When Ba2Ga3Al4Sn (space group P-4m2) is calculated with r²SCAN, the electronic density of states N(E_F) with SO coupling is 0.23 per eV per atom.
When HfRh₅P (space group P4/mmm) is calculated with r²SCAN, the electronic density of states N(E_F) with SO coupling is 0.53 per eV per atom and the cohesive energy per atom with spin-orbit coupling (SOC) is 5.89 eV atom⁻¹.
When HfPd₈ (space group I4/mmm) is calculated with r²SCAN, the electronic density of states N(E_F) with SO coupling is 0.81 per eV per atom.
We ran r²SCAN on Ta₃C (space group Pmmn) and found that its electronic density of states N(E_F) with SO coupling is 0.36 per eV per atom and its cohesive energy per atom with spin-orbit coupling (SOC) is 7.97 eV atom⁻¹.
We ran r²SCAN on TiFeIrZn (space group I4̄m2) and found that its electronic density of states N(E_F) with SO coupling is 0.37 per eV per atom and its cohesive energy per atom with spin-orbit coupling (SOC) is 4.68 eV atom⁻¹.
We ran r²SCAN on W₂Fe₃P (space group P6₃/mmc) and found that its electronic density of states N(E_F) with SO coupling is 0.42 per eV per atom and its cohesive energy per atom with spin-orbit coupling (SOC) is 5.49 eV atom⁻¹.
We ran r²SCAN on Y₃Rh₉Sn₃As₂ (space group P6̄2m) and found that its electronic density of states N(E_F) with SO coupling is 0.40 per eV per atom.
When Hf3Zr3FeAl2 (space group P-62m) is calculated with r²SCAN, the electronic density of states N(E_F) with SO coupling is 0.94 per eV per atom and the cohesive energy per atom with spin-orbit coupling (SOC) is 5.43 eV atom⁻¹.
When MnPd6Au5 (space group Cmmm) is calculated with r²SCAN, the electronic density of states N(E_F) with SO coupling is 0.47 per eV per atom.
When Ni2IrPt2 (space group R-3m) is calculated with r²SCAN, the electronic density of states N(E_F) with SO coupling is 1.29 per eV per atom and the cohesive energy per atom with spin-orbit coupling (SOC) is 5.16 eV atom⁻¹.
We ran r2SCAN+rVV10 on SrSbAs (space group Cmm2) and found that its electronic density of states N(E_F) with SO coupling is 0.27 per eV per atom.
When HfMnAl₂ (space group P4/mmm) is calculated with r²SCAN, the electronic density of states N(E_F) with SO coupling is 0.37 per eV per atom and the cohesive energy per atom with spin-orbit coupling (SOC) is 4.47 eV atom⁻¹.
When CsPtUSe3 (space group Cmcm) is calculated with r2SCAN+rVV10, the electronic density of states N(E_F) with SO coupling is 0.45 per eV per atom.
When Ti₆VIr₅ (space group Cmmm) is calculated with r²SCAN, the electronic density of states N(E_F) with SO coupling is 0.46 per eV per atom and the cohesive energy per atom with spin-orbit coupling (SOC) is 6.23 eV atom⁻¹.
When PtGeTe (space group Pmn2₁) is calculated with r²SCAN, the electronic density of states N(E_F) with SO coupling is 0.12 per eV per atom.
When YbCdPb (space group P6̄2m) is calculated with r²SCAN, the electronic density of states N(E_F) with SO coupling is 0.73 per eV per atom.
We ran r²SCAN on TiRhAu (space group Cmcm) and found that its electronic density of states N(E_F) with SO coupling is 0.58 per eV per atom.
We ran r²SCAN on Y3Fe3Bi (space group P63/m) and found that its electronic density of states N(E_F) with SO coupling is 0.64 per eV per atom.
We ran r2SCAN+rVV10 on FrReBr6 (space group C2/c) and found that its electronic density of states N(E_F) with SO coupling is 0.53 per eV per atom.
We ran r²SCAN on Ce₂Ir₅B₄ (space group Fmmm) and found that its electronic density of states N(E_F) with SO coupling is 0.50 per eV per atom.
We ran r²SCAN on BaPt2ZnGa (space group I-4m2) and found that its electronic density of states N(E_F) with SO coupling is 0.45 per eV per atom.
We ran r²SCAN on V₃Au (space group Cmmm) and found that its electronic density of states N(E_F) with SO coupling is 0.67 per eV per atom.
We ran r²SCAN on Ba₇PdAu₄ (space group Cm) and found that its electronic density of states N(E_F) with SO coupling is 0.65 per eV per atom.
We ran r²SCAN on Ti₃AuC (space group P2₁/m) and found that its electronic density of states N(E_F) with SO coupling is 0.59 per eV per atom.